DFT results

ordered ScTa<sub>0.25</sub>Nb<sub>0.75</sub>P<sub>2</sub>O<sub>12</sub>S (P1, no. 1) was studied in r²SCANh, where its volume equals 14.5 Å3/atom.

Mo<sub>16</sub>Ni<sub>31</sub>Rh (Fmm2, no. 42) was studied in r²SCAN, where its D<sub>calc</sub> equals 9.89 g cm⁻³, its energy relative to competing phases equals 9 meV per atom, its cohesive energy E<sub>c</sub> equals 5.04 eV per atom and its DOS at the Fermi level equals 0.70 per eV per atom.

Within GGA-PBEsol, Mg<sub>31</sub>Ru<sub>32</sub>GeP<sub>32</sub> (Cm, no. 8) is found to have a volume of 14.5 Å3/atom.

Within r²SCAN, Fe<sub>6</sub>CoSi (R-3m, no. 166) (remark: 46% if the elements aren't told apart) is found to have a surface area fraction of the dominant form on the equilibrium crystal shape of 24 %.

V<sub>4</sub>W<sub>5</sub>Mo<sub>2</sub> (C2/m, no. 12) was studied in r²SCAN, where its volume equals 14.9 Å3/atom.

Within r²SCAN, ZrPdIn<sub>2</sub> (Cmcm, no. 63) is found to have a volume of 20.3 Å3/atom.

Within r²SCAN+rVV10, PtIn<sub>7</sub>As<sub>8</sub>S<sub>32</sub> (C2, no. 5) (remark: the magnetic order is undecided) is found to have a largest atom-resolved magnetic moment of 0.31 μ_B, a saturation magnetisation μ_0M_s of 0.01 T and an energy advantage of parallel spin alignment over the best alternative arrangement of 0.0 meV per magnetic atom.

a Ti<sub>2</sub>Si<sub>3</sub>(113) slab (Fmmm, no. 69) was studied in r²SCAN, where its surface formation energy equals 1.49 J m⁻².

NaInSb (C2/m, no. 12) was studied in r²SCAN, where its calculated bandgap equals 0.30 eV.

Within r²SCAN, the (112) surface of Mn3Fe3Cu2 (Pmmm) is found to have an E<sub>vac</sub> − E<sub>F</sub> of 4.63 eV.

a Ti<sub>2</sub>SnO<sub>6</sub>(110) slab (P4<sub>2</sub>/mnm, no. 136) was studied in r²SCAN, where its surface formation energy equals 0.77 J m⁻².

Within G0W0 with spin-orbit coupling, BiZrO<sub>4</sub> (P2/c, no. 13) is found to have a calculated bandgap of 1.06 eV.

Within GGA-PBEsol, a neutral vacancy on the Hf sublattice (V<sub>Hf</sub>) in HfNi<sub>2</sub>Rh (P4/mmm, no. 123) (Hf-rich) is found to have a formation energy of 5.56 eV.

NaGaGeS<sub>4</sub> (I-4, no. 82) was studied in r²SCAN+rVV10, where its ΔE<sub>f</sub> equals -0.82 eV per atom.

The (110) surface of RhAs3 (Im-3) was studied in r²SCAN+rVV10, where its surface formation energy equals 1.48 J m⁻².

Within a learned potential, on slabs that it relaxed and DFT didn't, Cu<sub>2</sub>MgSnTe<sub>4</sub> (I-42m, no. 121) (face: (0 0 1)) is found to have an average surface energy of the equilibrium crystal shape from slabs relaxed with a machine-learned potential rather than DFT of 0.49 J m⁻², a surface area share of the dominant form in the equilibrium morphology (slabs relaxed by ML potential, not DFT) of 27 %, a flatness of the Wulff polyhedron based on surface slabs relaxed only with a machine-learned force field of 1.4, an elongation of the equilibrium crystal shape from slabs relaxed with a machine-learned potential rather than DFT of 1, an ECS sphericity from MLFF-relaxed slabs without DFT relaxation of 0.94 and a relative area of the {001} form in the equilibrium morphology (slabs optimised with a machine-learning force field, not by DFT) of 27 %.